Simulation summary

| crystal | space group | case | theory | remark | result |
|---|---|---|---|---|---|
| h-BN (monolayer, free-standing), defect: Bi_N | - | - | HSE06 | such values missed their lab check | donor level (+1/0) above Ev 0.35 eV; ε(+1/0) − E_vac -6.22 eV; acceptor level (0/−1) above Ev 5.42 eV; ε(0/-1) − E_vac -1.15 eV |
| bixbyite indium oxide | Ia-3, cubic | Be_In, at the 24d position, 6 × O at ⟨d⟩ = 2.19 Å | DD-RSH-CAM | the host's gap may be too wide; this method missed its lab check | triple donor level (+3/+2) above Ev 1.54 eV; triple donor level (+3/+2) below Ec 2.14 eV; double donor level (+2/+1) above Ev 1.97 eV; double donor level (+2/+1) below Ec 1.70 eV; transition level (+1/−1) above Ev 2.37 eV; transition level (+1/−1) below Ec 1.30 eV |
| α-Al2O3 | R-3c | Bi on Al's site, in its lowest form at each charge | HSE06 | not checked against measurements | double donor level (+2/+1) above Ev 2.54 eV; linear pressure coefficient of ε(+2/+1) − E_VBM 7 meV/GPa; pressure derivative of the (+2/+1) level depth below the conduction-band minimum 44 meV/GPa |
| beta-silicon nitride | - | Si_N, ground-state configuration in each charge state | DD-r2SCAN | its two charges lie on unlike sites or axes; not checked against measurements | transition level (+1/−1) above Ev 3.80 eV; linear pressure coefficient of ε(+1/-1) − E_VBM -10 meV/GPa; pressure derivative of the (+1/-1) level depth below the conduction-band minimum 25 meV/GPa |
| cubic boron arsenide | - | Fe_B | r2SCAN with HSE06 band edges | less sure for a partly filled d or f shell; this method missed its lab check | donor level (+1/0) above Ev 0.51 eV; donor level (+1/0) below Ec 1.31 eV; acceptor level (0/−1) above Ev 1.10 eV; acceptor level (0/−1) below Ec 0.73 eV |
| silicon-I | - | nearest-neighbor Al_Si–Au_Si pair, total magnetic moment 1 μB for q = +1 and 2 μB for q = 0 | DD-r2SCAN | the spin is unsure | donor level (+1/0) above Ev 0.14 eV; donor level (+1/0) below Ec 1.01 eV |
| IGZO (InGaZnO4) | P2/m, monoclinic | nearest-neighbor W_In–V_In pair, cation-ordered structure, lowest-energy configuration for each charge state | HSE06 | not checked against measurements | donor level (+1/0) above Ev 0.87 eV; linear pressure coefficient of ε(+1/0) − E_VBM -14 meV/GPa; pressure derivative of the (+1/0) level depth below the conduction-band minimum 37 meV/GPa |
| HfSiO4 | I41/amd | As on O's site | r2SCAN with HSE06 band edges | a charge may not be stable; the host's gap may be too narrow; this method missed its lab check | double donor level (+2/+1) above Ev 2.74 eV; double donor level (+2/+1) below Ec 4.51 eV |
| ZrO2 | P42/nmc | As on Zr's site | DD-RSH-CAM | this method missed its lab check | transition level (+1/−1) above Ev 4.06 eV; transition level (+1/−1) below Ec 2.61 eV |
| an extra Cu atom in organosilicate glass (SiCOH) with one methyl group to each Si | - | mean over cells' lowest sites | DD-PBE0 on r2SCAN geometries | not checked against measurements; the glass is a bond-switching model | double donor level (+2/+1) above Ev 2.16 eV; transition level (+1/−1) above Ev 6.31 eV |
| zinc blende aluminum arsenide | - | H_As | DD-RSH-CAM | - | transition level (+2/0) above Ev 0.96 eV; transition level (+2/0) below Ec 1.28 eV |
| monoclinic hafnium oxide | P2_1/c, monoclinic | C_i, spin magnetic moments of 1 and 0 μB in charge states -3 and -4, respectively, metastable in charge state -3 | DD-r2SCAN | one charge is never the lowest (negative U); the same atoms are lower as another defect; an unsure charge correction | transition level (−3/−4) above Ev 4.42 eV; transition level (−3/−4) below Ec 2.16 eV |
| O interstitial in amorphous In-Ga-O (In:Ga = 1:2) | - | site of a peroxide dumbbell at defect charge 0, one O lying 1.95 Å from Ga and 2.20 Å from In, its partner 2.02 Å from Ga and 2.17 Å from In | HSE06 | a learned potential made the glass; not checked against measurements, and a related check on crystals missed; one site in one model | transition level (0/−2) above Ev 1.86 eV |
| rutile SnO2 | P42/mnm | As on O's site | HSE06 | a lower state may be missing; the host's gap may be too narrow; not checked against measurements | transition level (+3/+1) above Ev 2.44 eV; transition level (+3/+1) below Ec 0.42 eV; donor level (+1/0) above Ev 2.67 eV; donor level (+1/0) below Ec 0.19 eV |
| GeSi3 | P-4m2 | interstitial F, an ordered alloy | HSE06 | a lower state may be missing; this method missed its lab check | transition level (+1/−1) above Ev 0.60 eV; transition level (+1/−1) below Ec 0.32 eV |
| CuAu-ordered GaAlAs2 | P-4m2 | interstitial W, an ordered alloy | HSE06 | a lower state may be missing; spin-orbit coupling matters here, and is left out; less sure for a partly filled d or f shell; this method missed its lab check | double donor level (+2/+1) above Ev 0.48 eV; double donor level (+2/+1) below Ec 1.37 eV; donor level (+1/0) above Ev 0.97 eV; donor level (+1/0) below Ec 0.88 eV |